Computed values

Q: What does PBEsol give for rhombohedral HgZnSeTe (space group No. 160)?
A: The lowest optical phonon at the zone centre (negative if imaginary) is 29.61 cm⁻¹.

Q: What does PBE give for rock-salt PbSe (space group Fm-3m) (+1.6% biaxial strain in the (001) plane, other dimensions held)?
A: The lowest optical phonon at the zone centre (negative if imaginary) is -30.12 cm⁻¹.

Task: estimate the SevenNet-l3i5+D3(BJ) (machine-learned potential) result for rhombohedral CSn₃O₈ (space group No. 160).
Answer: lowest optical phonon at the zone centre (negative if imaginary) -209.4 cm⁻¹

Q: What does PET-MAD-S 1.6 (machine-learned potential) give for cubic K2SnBr6 (space group Fm-3m)?
A: The lowest optical phonon at the zone centre (negative if imaginary) is -30.92 cm⁻¹.

Q: What does PET-OMat-S (machine-learned potential) give for hexagonal TiTa₂CN₂ (space group No. 187)?
A: The lowest optical phonon at the zone centre (negative if imaginary) is 106.8 cm⁻¹.

Q: What does r2SCAN give for InN (ε = +1.5% along [11̄00], all other strain components zero)?
A: The lowest optical phonon at the zone centre (negative if imaginary) is 87.58 cm⁻¹.

Q: What does PET-MAD-S 1.6 (machine-learned potential) give for rutile-type ZrO2 (space group P42/mnm)?
A: The lowest optical phonon at the zone centre (negative if imaginary) is 110.2 cm⁻¹.

Task: estimate the RPBE result for cubic Ni₂ZnGe (space group No. 225).
Answer: lowest optical phonon at the zone centre (negative if imaginary) 160.1 cm⁻¹

Q: What does PET-MAD-S 1.6+D3(BJ) (machine-learned potential) give for NaTaO3 (space group R-3)?
A: The lowest optical phonon at the zone centre (negative if imaginary) is 104.4 cm⁻¹.

Task: estimate the PBE+D3 result for beta-GaS (under biaxial strain of -2.25% in the (0001) plane, other dimensions fixed).
Answer: lowest optical phonon at the zone centre (negative if imaginary) 24.08 cm⁻¹

Task: estimate the LDA result for a sheet of Bi2SeTe2.
Answer: lowest optical phonon at the zone centre (negative if imaginary) 41.52 cm⁻¹

Q: What does SevenNet-0 (machine-learned potential) give for trigonal Ga₂PAs (space group No. 156)?
A: The lowest optical phonon at the zone centre (negative if imaginary) is 51.83 cm⁻¹.

Q: What does PET-OMat-S (machine-learned potential) give for chalcopyrite CdSnAs₂?
A: The lowest optical phonon at the zone centre (negative if imaginary) is 32.43 cm⁻¹.

Q: What does PBE give for hexagonal KMnI₃ (space group No. 194)?
A: The lowest optical phonon at the zone centre (negative if imaginary) is -27.91 cm⁻¹.

Task: estimate the PET-OMat-S (machine-learned potential) result for rhombohedral Fe₄MnNi₂ (space group No. 166).
Answer: lowest optical phonon at the zone centre (negative if imaginary) 130.0 cm⁻¹

Q: What does PBEsol give for chalcopyrite BeSnAs₂ ([110] axis strained uniaxially by +1%)?
A: The lowest optical phonon at the zone centre (negative if imaginary) is 75.88 cm⁻¹.

Q: What does PBEsol give for cubic BaSrTiNbO₆ (space group No. 216)?
A: The lowest optical phonon at the zone centre (negative if imaginary) is 90.39 cm⁻¹.

Task: estimate the MACE-MPA-0 (machine-learned potential) result for trigonal Al₃P₂As (space group No. 156).
Answer: lowest optical phonon at the zone centre (negative if imaginary) 83.53 cm⁻¹

Q: What does PBE give for orthorhombic Al₂SeS (space group No. 31) ([001] axis strained uniaxially by +1%)?
A: The lowest optical phonon at the zone centre (negative if imaginary) is 62.73 cm⁻¹ and the mean electronic relative permittivity is 6.223.

Q: What does PBE give for rutile SnO₂ ((001) biaxial strain, ε = +2%)?
A: The lowest optical phonon at the zone centre (negative if imaginary) is 101.0 cm⁻¹.

Task: estimate the SevenNet-l3i5 (machine-learned potential) result for hexagonal Al₃P₃N₈ (space group No. 174).
Answer: lowest optical phonon at the zone centre (negative if imaginary) 142.6 cm⁻¹

Q: What does PET-OMat-S (machine-learned potential) give for cubic AgCu₂In (space group No. 216)?
A: The lowest optical phonon at the zone centre (negative if imaginary) is 104.2 cm⁻¹.

Task: estimate the PBEsol result for CdZn2O3 (space group P63mc) (+1.6% uniaxial strain along [0001]).
Answer: lowest optical phonon at the zone centre (negative if imaginary) 29.88 cm⁻¹

Task: estimate the PET-MAD-S 1.6 (machine-learned potential) result for CuZnS2 (space group P3m1).
Answer: lowest optical phonon at the zone centre (negative if imaginary) 72.89 cm⁻¹